Calculated properties

Q: What does HSE06 on r2SCAN geometries give for a Ga atom (bonded to 5 O; 2.55 Å from the defect) at an O vacancy holding two H (charge +2; as one H on metal and a hydroxyl; the missing O was bonded to 3 Ga; nearest metals Ga at 1.8 Å, Ga at 1.8 Å, Ga at 2.5 Å, Ga at 3.3 Å and Ga at 3.4 Å) in amorphous Ga-Zn-O with Ga:Zn = 5:1 (remark: such values missed their lab check; a learned potential made the glass)?
A: The NQCC C_Q for Ga-71 is 9.5 MHz.

Q: What does G0W0@ωB97X-D3(BJ)//ωB97X-D3(BJ) give for gaseous ZrCl3(StBu) (name: (tert-butanethiolato)trichlorozirconium) (remark: not checked against measurements)?
A: The binding energy of occupied level 19, counted from the highest, with levels of like energy grouped is 26.4 eV and the binding energy of occupied level 20, counted from the highest, with levels of like energy grouped is 38.3 eV.

Q: What does optB88-vdW//rev-vdW-DF2 give for Al(N(CH3)2)2I* → Al(N(CH3)2)2* + I* on the Al-terminated D0₂₃ ZrAl3(110) surface (remark: the same calculation in rev-vdW-DF2 missed its lab check)?
A: The reaction barrier measured from the adsorbed reactant is 0.35 eV and the apparent activation energy relative to the gas-phase reactant is -2.76 eV.

Q: What does r2SCAN+rVV10 give for monoclinic (P21/c) Hf0.5Zr0.5O2 with Y on 6.25% of cation sites and H on 3.12% of anion sites (zero stress, one Hf15Zr15Y2O62H2 special quasirandom structure (SQS))?
A: The Y effective coordination number is 6.9, the mean bond length of yttrium atoms is 2.241 Å, the Hf effective coordination number is 6.7, the mean bond length of hafnium atoms is 2.126 Å, the Zr effective coordination number is 6.7 and the mean bond length of zirconium atoms is 2.138 Å.

Q: What does r2SCAN give for the (110) surface of CeO2 in Fm-3m (fluorite-type structure, 15.4 Å slab, with a stepped cut in a cell of 3.85 × 10.88 Å, for the Ce atom 0.14 Å below the outermost atom) (remark: may depend on the slab's thickness)?
A: The partial charge from Bader analysis is 2.32 e and the closest Ce-O contact is 2.187 Å.

Task: estimate the r2SCAN + Landauer transport result for Co substituting for Ru at the Σ9 (221)[1-10] symmetric tilt grain boundary in CsCl-type RuAl (3.75 solute atoms per nm²) (remark: this method missed its lab check on pure metals' clean boundaries; the functionals differ widely on the added resistance; what a magnetic solute adds depends strongly on the functional; the functionals differ on the solute's moment; may not be converged).
Answer: spin-up specific resistance 2.71 fΩ m² and spin-down RA product 2.47 fΩ m²

Task: estimate the r2SCAN+rVV10 result for the band of the antisymmetric deformation of CH3 bonded to Si (2 modes per cell) at the reacting site after the step SiH3CH3(g) → SiH2CH3* + H* (at two bonded surface atoms (bare Ge and bare Ge)) on H/Si(110) (H-capped everywhere but the reacting site) (cell covering 1.3 square nanometres) (remark: not checked against measurements; the product may have lower forms).
Answer: out-of-plane IR intensity per cell 0.9 km/mol

Task: estimate the r2SCAN result for Mn_Ta in ferroelectric TaLiO3 (remark: this charge state isn't settled).
Answer: Bader charge on Mn for defect charge state q = +1 2.12 e and Bader charge on Mn for defect charge state q = 0 2.09 e

Q: What does a mean-field microkinetic model on rev-vdW-DF2 (worse than guessing on published processes) give for thermal atomic layer deposition of molybdenum on Mo(111) from alternating pulses of MoO2(acac)2 and H2 (doses: 10 Pa for 2 s then 100 Pa for 10 s, with 5 s purges, acac: acetylacetonate) (remark: this model missed its lab check; the precursor already loosens a ligand as it lands; the model has no sink for the precursor's carbon, so any that stays limits growth; no growth of Mo, with solid MoC favoured; that may be false, as this functional puts deposition too far uphill)?
A: The net per-cycle Mo growth at 400 °C is 0.00 atoms/nm².

Q: What does r2SCAN give for a Ga atom (bonded to 4 O; 3.90 Å from the defect) at interstitial H (charge -1; as H on metal; nearest metals Ga at 1.6 Å, Zn at 2.1 Å, Zn at 2.8 Å, Ga at 2.9 Å and Zn at 3.5 Å) in amorphous Ga-Zn oxide (Ga:Zn = 2:1) (remark: not checked against measurements; a learned potential made the glass; usually not the lowest form at this charge; includes a lasting rearrangement of the glass; without the cell's charged background, about 0.2 eV higher per unit of positive charge; with the core hole its sign may differ)?
A: The initial-state chemical shift of the Ga 1s binding energy from its mean in the defect-free film is 0.10 eV and the initial-state ΔBE(Ga 1s) vs. the same atom without the defect is -0.03 eV.

Task: estimate the r2SCAN+rVV10 result for anatase TiO2:Mg,Sb (1 Mg and 2 Sb at Ti sites, 16-formula-unit cell) (most stable of the configurations tested, unstressed) (remark: this method missed its lab check; the rutile cell can't hold a distortion that may lower it; these methods wrongly put other TiO2 phases below rutile).
Answer: total-energy difference (this phase minus rutile) 52.2 meV per formula unit

Task: estimate the HSE06 result for S on O's site next to Zr on Si's site in α-quartz SiO2 in P3221 (charge +3, spin 1/2, about C1 symmetry, nucleus: O with 2 Si at 1.59 to 1.64 Å, 3.88 Å from the atom with the most spin).
Answer: isotropic hyperfine interaction with the oxygen-17 nucleus -3.19 MHz, ¹⁷O anisotropic HFCC A_aniso (A∥ = A_iso + 2A_aniso) -0.71 MHz, electric quadrupole interaction constant eQV_zz/h of O-17 -5.69 MHz, η 0.21, spin density integrated over the atom's Voronoi cell 0.003 electrons and p-projected spin magnetization within the atom's PAW sphere 0.003 electrons

Task: estimate the r2SCAN result for a Zn atom (neighbours O at 1.94, 2.03 and 2.04 Å; H at 1.69 Å; nearest metal Zn at 2.67 Å; 1.69 Å from the defect) at an O vacancy holding one H (charge +1; as H on metal; the missing O was bonded to 1 In and 3 Zn; nearest metals Zn at 1.8 Å, Zn at 1.8 Å, Zn at 2.0 Å, In at 2.4 Å and Ga at 3.6 Å) in amorphous In-Ga-Zn oxide (In:Ga:Zn = 1:1:4) (remark: such values missed their lab check; a learned potential made the glass).
Answer: C_Q(⁶⁷Zn) -15.8 MHz and quadrupole asymmetry parameter η 0.40

Task: estimate the RPBE result for migration of Al interstitials along the (11-21) twin boundary in TaN with the WC structure (remark: not checked against measurements; some host atoms leave their sites in the lowest form).
Answer: defect formation energy at the boundary minus that of the same defect in bulk TaN -5.90 eV

Task: estimate the rev-vdW-DF2 result for Ge substituting for one Co atom in the top layer of Co/Si-terminated CoSi2(110).
Answer: height of Ge relative to the top atomic plane of the clean surface 0.52 Å, displacement Δr of Ge from its nominal lattice site 0.52 Å, Ge–Si nearest-neighbour distance 2.63 Å, Bader charge of the germanium atom -0.20 e and maximum atomic displacement d_max in the host 0.32 Å

Task: estimate the binary-encounter-Bethe (BEB) theory on G0W0 levels//ωB97X-D3(BJ) result for gaseous MgCl(NEt2) (name: chloro(diethylamido)magnesium) (remark: not checked against measurements).
Answer: Maxwellian electron-impact ionization rate coefficient at Te = 2 eV 7.1e-16 m³/s, Maxwellian electron-impact ionization rate coefficient at Te = 3 eV 5e-15 m³/s, Maxwellian electron-impact ionization rate coefficient at Te = 5 eV 3e-14 m³/s and Maxwellian electron-impact ionization rate coefficient at Te = 10 eV 1.5e-13 m³/s

Q: What does r2SCAN+rVV10 on rev-vdW-DF2 geometries give for an ordered monolayer of the carboxylic acid C11H5F17O2 (R-COOH → RCOO* + ½ H2, R = 1H,1H,2H,2H-perfluorodecyl) on bare Pd(111) (3.81 molecules per nm², 1 per cell) (remark: not checked against measurements; r2SCAN+rVV10's magnetism here may be an artefact)?
A: The monolayer formation energy per molecule from the uncoated substrate and the vapor (negative values favorable) is -1.32 eV and the bare-substrate work function is 5.33 eV.

Task: estimate the r2SCAN+rVV10 result for a gain peak (mostly the antisymmetric C-H stretch of CH3 bonded to N; the highest in wavenumber of 4 such) in the infrared difference spectrum (after less before, reacting groups only, field normal to the surface, 20 cm-1 line width) of the step Hf(NMe2)4 → Hf(NMe2)3* + NMe2* on bare AlN(10-10) (0.9 nm² cell) (remark: the product may have lower forms).
Answer: ν̃_harm 3059 cm-1

Q: What does ωB97M-V//r2SCAN+rVV10 give for SiH3(NMe2) adsorbed on Ge(111), with one H on each top Ge atom (not dissociated, surface concentration 0.80E14 cm-2) (remark: not checked against measurements)?
A: The adsorption energy (negative if bound) is -0.34 eV.

Q: What does r2SCAN+rVV10 give for antipolar orthorhombic Pbca Hf0.75Zr0.25O2 with a scandium cation fraction of 6.25% and a compensating oxygen-vacancy concentration of 1.56% of O sites (zero stress, one Hf23Zr7Sc2O63 special quasirandom structure (SQS))?
A: The Sc effective coordination number is 6.3, the mean bond length of scandium atoms is 2.140 Å, the Hf effective coordination number is 6.8, the mean bond length of hafnium atoms is 2.129 Å, the Zr effective coordination number is 6.8 and the mean bond length of zirconium atoms is 2.150 Å.

Q: What does r2SCAN give for the Ti_Hf-H_i complex in ZrHfO4 in Pc (polar orthorhombic phase, Hf and Zr in alternate (001) planes, charge 0, C1 symmetry, atom: the defect's H, with 1 O, 1 Ti and 1 Zr as neighbours)?
A: The H...O separation to the closest acceptor toward which the O-H bond is directed is 2.09 Å, the donor–acceptor distance d(O···O) for the closest acceptor faced by O–H is 2.78 Å and the ∠O–H···O (nearest acceptor faced by O–H) is 127 degrees.

Q: What does transition-state theory on PBEsol with r2SCAN+rVV10's prefactor give for a lone tungsten atom on copper (100) carrying 25% of a monolayer of carbon (remark: not checked against measurements; a lower site may have been missed; the adatom is metastable, as it's lower once it enters or rearranges the surface; functionals disagree on its spin; the added element's arrangement is assumed)?
A: The k_hop per path along the easiest direction (T = 25 °C) is 320 s⁻¹, the k_hop per path along the easiest direction (T = 100 °C) is 32000 s⁻¹, the k_hop per path along the easiest direction (T = 250 °C) is 5.9e+06 s⁻¹ and the k_hop per path along the easiest direction (T = 400 °C) is 1.1e+08 s⁻¹.

Task: estimate the PBEsol result for the band of the C-H stretch of CH3 bonded to N (the 3rd highest in wavenumber of 3 such; one mode per cell) at the reacting site before the step NMe2* + H* → HNMe2 (earlier: HNMe2 dissociates at a bond to H) on bare Ir(111) (1.0 nm² cell) (remark: not checked against measurements).
Answer: out-of-plane IR intensity per cell 4.5 km/mol

Q: What does rev-vdW-DF2 give for the reaction Pt(CH2CHCH2)2* + H* → Pt(CH2CHCH2)* + CH3CHCH2* on Pt(111) (remark: this method missed its lab check; the saddle is only one stage's, and another may be higher; DFT didn't follow the whole path)?
A: The Ea relative to separately adsorbed reactants is 1.02 eV.